According to LDA, SnCuO2 in P4mm (remark: doubtful: it relaxed to a cell whose proportions differ from the given one's by over 8%) has an average volume per atom of 13.6 Å³/atom.